First-principles data

| compound | symmetry | system | method | result |
|---|---|---|---|---|
| β-Ga2O3 | C2/m | Er on Ga's site, octahedral Ga site, neutral | r2SCAN | distance from Er to O (the 3 nearest O) 2.13 Å; stretching force constant between Er and O (the 3 nearest O) 8.9 eV/Å²; distance from Er to O (the 4th nearest O) 2.24 Å; stretching force constant between Er and O (the 4th nearest O) 4.8 eV/Å²; distance from Er to O (the 5th to 6th nearest O) 2.27 Å; stretching force constant between Er and O (the 5th to 6th nearest O) 3.6 eV/Å² |
| GaInZnO₄ | R3m | erbium at the gallium position, ordered approximant, zero net defect charge | PBEsol | distance from Er to O (the 3 nearest O) 2.09 Å; stretching force constant between Er and O (the 3 nearest O) 11.6 eV/Å²; distance from Er to O (the 4th nearest O) 2.16 Å; stretching force constant between Er and O (the 4th nearest O) 6.5 eV/Å²; distance from Er to O (the 5th nearest O) 2.17 Å; stretching force constant between Er and O (the 5th nearest O) 6.4 eV/Å² |